Computed values

Fm-3m CaS(100) on P4mm BaTiO3(100), fit 2
functional: r2SCAN+rVV10 with HSE06 band edges
valence band discontinuity ΔEv (positive if higher in CaS): 1.65 eV
conduction band discontinuity ΔEc (positive if higher in CaS): 1.77 eV

Fd-3m HfW2(100) on P-1 HfZrO4(001) [baddeleyite (001)]
functional: r2SCAN+rVV10 with HSE06 band edges
remark: this method failed a lab check: a barrier's change between two metals on one substrate
Schottky barrier Φn: 1.28 eV
Schottky barrier Φp: 4.09 eV

Co2MnGe(110)/LaZn5(10-10)
functional: r2SCAN+rVV10
separation work: 3.11 J m-2
shortest interatomic distance across the interface: 2.36 Å
contact potential difference Φ(Co2MnGe) − Φ(LaZn5): 0.550 eV

SiO2(001) [P41212]/P2O5(100) interface, coincidence cell 2
functional: r2SCAN+rVV10 with HSE06 band edges
valence band discontinuity ΔEv (positive if higher in SiO2): -0.781 eV
conduction band discontinuity ΔEc (positive if higher in SiO2): -0.833 eV

film of hexagonal NbN(10-10) on cubic C(100)
functional: r2SCAN+rVV10 with HSE06 band edges
remark: this method failed a lab check: a barrier's change between two metals on one substrate
Schottky barrier Φn: 3.45 eV
Schottky barrier Φp: 1.85 eV

Fm-3m LiCl(100) on Pna21 MgSiN2(010)
functional: r2SCAN+rVV10
separation work: 1.19 J m-2
shortest interatomic distance across the interface: 1.96 Å
interface dipole potential step ΔV: -0.147 eV

Ti2AlSi2 (Pmmn)
functional: DFT (r2SCAN)
net spin moment: 0.00 μB/atom

Ni2DySi2 (I4/mmm)
functional: DFT (r2SCAN)
elastic shear modulus: 78 GPa
elastic modulus: 200 GPa

Sn3Zn8PbO16 (P2)
functional: DFT (r2SCAN)
crystal density: 6.79 g/cm3
decomposition energy ΔEd (compound minus competing phases): 10 meV/atom
cohesive energy Ec: 4.09 eV atom⁻¹

Im-3m Fe(100) on P4/nmm NdOCl(001)
functional: r2SCAN+rVV10
shortest interatomic distance across the interface: 2.66 Å
interface dipole potential step ΔV: -0.0274 eV

P63/mmc Sr(10-11) on Fm-3m ZrC(100)
functional: r2SCAN+rVV10
separation work: 1.31 J m-2
shortest interatomic distance across the interface: 2.67 Å
contact potential difference Φ(Sr) − Φ(ZrC): -1.51 eV

film of V3Sn(111) on CaO2H2(0001)
functional: r2SCAN+rVV10 with HSE06 band edges
remark: this method failed a lab check: a barrier's change between two metals on one substrate
Schottky barrier Φn: 1.58 eV
Schottky barrier Φp: 4.56 eV

BaO(100)/KHoS2(10-14), coincidence cell 2
functional: r2SCAN+rVV10
separation work: 0.568 J m-2
shortest interatomic distance across the interface: 2.11 Å
interface dipole potential step ΔV: -1.44 eV

Ca on amorphous HfO2
functional: DFT (r2SCAN)
remark: a learned potential made the glass; this method failed a lab check: effective work function on HfO₂
metal gate effective work function: 3.22 eV

orthorhombic magnesium germanium nitride (010)
functional: DFT (r2SCAN)
depth of the valence band maximum below the vacuum level in semilocal DFT: 5.93 eV
semilocal EA: 2.61 eV

strontium tetrafluoroborate (P-4n2)
functional: DFT (r2SCAN)
net spin moment: 0.00 μB/atom

SrO(100)/Y3TaO7(010)
functional: r2SCAN+rVV10
separation work: 0.926 J m-2
shortest interatomic distance across the interface: 2.24 Å
interface dipole potential step ΔV: -1.63 eV

tellurium trioxide (R-3c)
functional: r2SCAN+rVV10
elastic shear modulus: 117 GPa
elastic modulus: 265 GPa

YSb(100)/KCl(100), coincidence cell 2
functional: r2SCAN+rVV10
remark: this method failed a lab check: work of separation
separation work: 0.260 J m-2

CoGa contact to In2AsP(001)
functional: r2SCAN with HSE06 band edges
remark: this method failed a lab check: a barrier's change between two contacts on one III–V crystal; this method failed a lab check: a barrier's change between two nitrides or other such compounds on Si or Ge
Schottky barrier Φn: 0.0578 eV
Schottky barrier Φp: 0.693 eV

P63/mmc BN(0001) on Pnma YF3(010)
functional: r2SCAN+rVV10 with HSE06 band edges
valence band discontinuity ΔEv (positive if higher in BN): 3.90 eV
conduction band discontinuity ΔEc (positive if higher in BN): -0.901 eV

V5Ta9Ti4Ge6C12 (P3m1)
functional: DFT (r2SCAN)
calculated band gap: 0.00 eV

Lu2Ti2O7(110)/InP(110) interface
functional: r2SCAN+rVV10 with HSE06 band edges
valence band discontinuity ΔEv (positive if higher in Lu2Ti2O7): -2.33 eV
conduction band discontinuity ΔEc (positive if higher in Lu2Ti2O7): 0.564 eV

cubic La2O3(110)/PbS(110)
functional: r2SCAN+rVV10
separation work: 0.976 J m-2
shortest interatomic distance across the interface: 2.23 Å
interface dipole potential step ΔV: -1.63 eV

rocksaline MoMgN2
functional: DFT (r2SCAN)
energy released on reaction with solid magnesium: 0.19 eV per Mg atom
weight gain in the first step of magnesium uptake: 32.8 %

hexagonal CdS(10-10)/LiF(100) interface
functional: r2SCAN+rVV10 with HSE06 band edges
valence band discontinuity ΔEv (positive if higher in CdS): 3.68 eV
conduction band discontinuity ΔEc (positive if higher in CdS): -5.98 eV

In2Se3-oct on CdPSe3
functional: r2SCAN+rVV10 with HSE06 band edges
conduction band discontinuity ΔEc (positive if higher in In2Se3-oct): -1.49 eV

P-3m1 La2O3(01-11) on R-3m RbHoS2(11-20), fit 2
functional: r2SCAN+rVV10
separation work: 0.930 J m-2
shortest interatomic distance across the interface: 2.15 Å
interface dipole potential step ΔV: -0.493 eV

PbI2(0001) [4H polytype]/ZrGeTe4(010) interface
functional: r2SCAN+rVV10 with HSE06 band edges
valence band discontinuity ΔEv (positive if higher in PbI2): -1.74 eV
conduction band discontinuity ΔEc (positive if higher in PbI2): -0.175 eV

CuY3GeS7 (P63)
functional: DFT (r2SCAN)
misfit strain ε on the GaAs(111) substrate (optimal simple match with symmetry preserved): 18.6 %

Sn2ZnHf9 (P4/mmm), partner: MgO(001)
functional: DFT (r2SCAN)
work of adhesion to MgO(001) (r2SCAN): 1.91 J m-2

P63mc AlN(10-10) on Pca21 ZrO2(100)
functional: r2SCAN+rVV10
separation work: 2.31 J m-2
shortest interatomic distance across the interface: 1.78 Å
interface dipole potential step ΔV: -0.469 eV